DFT results

Crystal; System; Theory; Remark; Result
regular Hf–O bond near the interface of orthorhombic-phase Hf0.5Zr0.5O2(100) on amorphous Al2O3; 0.0 Å into the amorphous Al2O3 from interface 1, total charge 0, reaction: among the atoms of Hf-O + H2O, a step that breaks Al-O, Al-O, Al-O and O-H and forms Zr-O, Hf-O, Al-O, Al-O, Al-O and O-H; r2SCAN+rVV10; "one path at one site in one model; not checked against measurements"; "energy of the initial state relative to the neutral site alone and H2O in the gas -0.53 eV; energy of the final state relative to the neutral site alone and H2O in the gas -0.44 eV"
intact Si–O bond close to the SiO2/GaN(1-100) interface; 1.3 Å into the amorphous SiO2 from interface 1, total charge 0, reaction: Si-O + H2O → Si-OH + H-O; RPBE; "one path at one site in one model; the bonds that change differ from those named; may include a change elsewhere in the stack; not checked against measurements"; "energy of the initial state relative to the neutral site alone and H2O in the gas 0.57 eV; energy of the transition state relative to the neutral site alone and H2O in the gas 2.71 eV; energy of the final state relative to the neutral site alone and H2O in the gas 0.71 eV"